{"formula": "amorphous InGaZnO4 of low density (5.53 g/cm³)", "case": "O atom (neighbours In at 2.04 Å (which has 5 O), In at 2.10 Å (5 O), In at 2.11 Å (6 O)), defect-free, quenched sample 2, 1 eV broadening, energy scale calibrated to ZnO's measured peak", "xc": "r²SCAN with half a core hole", "remark": "not checked against measurements; a learned potential made the glass", "O K-edge XANES peak height (absolute cross section, peak 1 of 3) [Mb]": 1.43, "cross section at the 2nd of 3 maxima in the O K-edge NEXAFS [Mb]": 0.70, "peak absorption cross section σ_peak at the oxygen K edge (3rd peak out of 3) [Mb]": 0.77}
{"formula": "a-In–Ga–Zn–O with cation ratio In:Ga:Zn = 1:1:4", "case": "O atom (of a hydroxyl; neighbours Zn at 2.16 Å (which has 5 O), In at 2.20 Å (6 O), In at 2.26 Å (6 O); H at 0.977 Å; 0.98 Å from the defect) at interstitial H (charge +1; as a hydroxyl; nearest metals Zn at 2.5 Å, Zn at 2.5 Å, In at 2.6 Å, Zn at 2.7 Å and In at 2.7 Å), smeared by 1 eV, energy axis anchored to the peak position measured for ZnO", "xc": "LAK with a full core hole on r²SCAN geometries", "remark": "not checked against measurements; a learned potential made the glass; includes a lasting rearrangement of the glass", "O K-edge XANES peak height (absolute cross section, peak 1 of 2) [Mb]": 1.29, "cross section at the 2nd of 2 maxima in the O K-edge NEXAFS [Mb]": 0.83}
{"formula": "In-Ga-O in the amorphous phase (In:Ga at. ratio 1:1)", "case": "O atom (neighbours Ga at 1.85 Å (which has 5 O), In at 2.07 Å (5 O), In at 2.09 Å (6 O)), defect-free quenched configuration #2, spectral broadening 1 eV, measured ZnO peak used as the energy calibration standard", "xc": "LAK with a full core hole on r²SCAN geometries", "remark": "not checked against measurements; a learned potential made the glass", "O K-edge XANES peak height (absolute cross section, peak 1 of 4) [Mb]": 0.96, "cross section at the 2nd of 4 maxima in the O K-edge NEXAFS [Mb]": 0.71, "peak absorption cross section σ_peak at the oxygen K edge (3rd peak out of 4) [Mb]": 0.74, "absolute height of the 4th of 4 oxygen K-edge XAS peaks [Mb]": 0.48}
{"formula": "non-crystalline Ga2O3", "case": "O atom (neighbours Ga at 1.81 Å (which has 5 O), Ga at 1.84 Å (4 O), Ga at 1.88 Å (5 O)), defect-free quenched configuration #1, spectral broadening 1 eV, measured ZnO peak used as the energy calibration standard", "xc": "r²SCAN with a full core hole", "remark": "not checked against measurements; a learned potential made the glass", "O K-edge XANES peak height (absolute cross section, peak 1 of 2) [Mb]": 0.93, "cross section at the 2nd of 2 maxima in the O K-edge NEXAFS [Mb]": 1.50}
{"formula": "a-In–Ga–Zn–O with cation ratio In:Ga:Zn = 1:3:6", "case": "O atom (neighbours Ga at 1.83 Å (which has 4 O), Zn at 1.94 Å (4 O), In at 2.18 Å (5 O)), defect-free quenched configuration #3, spectral broadening 1 eV, measured ZnO peak used as the energy calibration standard", "xc": "LAK with a full core hole on r²SCAN geometries", "remark": "not checked against measurements; a learned potential made the glass", "O K-edge XANES peak height (absolute cross section, peak 1 of 3) [Mb]": 0.98, "cross section at the 2nd of 3 maxima in the O K-edge NEXAFS [Mb]": 0.94, "peak absorption cross section σ_peak at the oxygen K edge (3rd peak out of 3) [Mb]": 0.31}
{"formula": "amorphous In2O3", "case": "O atom (neighbours In at 2.08 Å (which has 5 O), In at 2.14 Å (6 O), In at 2.18 Å (6 O), In at 2.41 Å (6 O)), defect-free, quenched sample 1, 1 eV broadening, energy scale calibrated to ZnO's measured peak", "xc": "r²SCAN with half a core hole", "remark": "not checked against measurements; a learned potential made the glass", "O K-edge XANES peak height (absolute cross section, peak 1 of 2) [Mb]": 1.43, "cross section at the 2nd of 2 maxima in the O K-edge NEXAFS [Mb]": 0.96}
{"formula": "a-In–Ga–Zn–O with cation ratio In:Ga:Zn = 3:1:1", "case": "O atom (neighbours In at 2.09 Å (which has 6 O), In at 2.14 Å (6 O), In at 2.18 Å (6 O), In at 2.48 Å (5 O)), defect-free quenched configuration #4, spectral broadening 1 eV, measured ZnO peak used as the energy calibration standard", "xc": "r²SCAN with half a core hole", "remark": "not checked against measurements; a learned potential made the glass", "O K-edge XANES peak height (absolute cross section, peak 1 of 2) [Mb]": 0.83, "cross section at the 2nd of 2 maxima in the O K-edge NEXAFS [Mb]": 1.02}
{"formula": "a-In–Ga–Zn–O with cation ratio In:Ga:Zn = 2:1:2", "case": "O atom (neighbours In at 2.14 Å (which has 5 O), In at 2.15 Å (6 O), In at 2.18 Å (6 O), Ga at 2.28 Å (5 O)), defect-free quenched configuration #4, spectral broadening 1 eV, measured ZnO peak used as the energy calibration standard", "xc": "LAK with a full core hole on r²SCAN geometries", "remark": "not checked against measurements; a learned potential made the glass", "O K-edge XANES peak height (absolute cross section, peak 1 of 4) [Mb]": 1.01, "cross section at the 2nd of 4 maxima in the O K-edge NEXAFS [Mb]": 0.79, "peak absorption cross section σ_peak at the oxygen K edge (3rd peak out of 4) [Mb]": 0.60, "absolute height of the 4th of 4 oxygen K-edge XAS peaks [Mb]": 0.32}
{"formula": "a-In–Ga–Zn–O with cation ratio In:Ga:Zn = 3:1:2", "case": "mean spectrum of 8 random O atoms, defect-free quenched configuration #4, spectral broadening 1 eV, measured ZnO peak used as the energy calibration standard", "xc": "r²SCAN with half a core hole", "remark": "not checked against measurements; a learned potential made the glass", "O K-edge XANES peak height (absolute cross section, peak 1 of 2) [Mb]": 0.86, "cross section at the 2nd of 2 maxima in the O K-edge NEXAFS [Mb]": 0.89}
{"formula": "In-Ga-O in the amorphous phase (In:Ga at. ratio 3:1)", "case": "O atom (neighbours Ga at 1.88 Å (which has 4 O), In at 2.16 Å (6 O), In at 2.25 Å (5 O), In at 2.25 Å (6 O)), defect-free quenched configuration #3, spectral broadening 1 eV, measured ZnO peak used as the energy calibration standard", "xc": "r²SCAN with a full core hole", "remark": "not checked against measurements; a learned potential made the glass", "O K-edge XANES peak height (absolute cross section, peak 1 of 3) [Mb]": 0.93, "cross section at the 2nd of 3 maxima in the O K-edge NEXAFS [Mb]": 1.16, "peak absorption cross section σ_peak at the oxygen K edge (3rd peak out of 3) [Mb]": 0.39}
{"formula": "amorphous In-Ga-Zn oxide (In:Ga:Zn = 10:1:1)", "case": "mean spectrum of 8 random O atoms, defect-free, quenched sample 4, 1 eV broadening, energy scale calibrated to ZnO's measured peak", "xc": "r²SCAN with a full core hole", "remark": "not checked against measurements; a learned potential made the glass", "O K-edge XANES peak height (absolute cross section, peak 1 of 3) [Mb]": 0.92, "cross section at the 2nd of 3 maxima in the O K-edge NEXAFS [Mb]": 0.65, "peak absorption cross section σ_peak at the oxygen K edge (3rd peak out of 3) [Mb]": 0.67}
{"formula": "amorphous In-Ga-Zn oxide (In:Ga:Zn = 1:2:1)", "case": "O atom (of a hydroxyl; neighbours Ga at 1.87 Å (which has 4 O), In at 2.13 Å (5 O); H at 1.001 Å; 1.0 Å from the defect) at interstitial H (charge +1; as a hydroxyl; nearest metals In at 2.5 Å, Ga at 2.5 Å, In at 2.6 Å, Ga at 3.0 Å and Ga at 3.0 Å), 1 eV broadening, energy scale calibrated to ZnO's measured peak", "xc": "r²SCAN with a full core hole", "remark": "not checked against measurements; a learned potential made the glass; includes a lasting rearrangement of the glass", "O K-edge XANES peak height (absolute cross section, peak 1 of 2) [Mb]": 0.79, "cross section at the 2nd of 2 maxima in the O K-edge NEXAFS [Mb]": 1.27}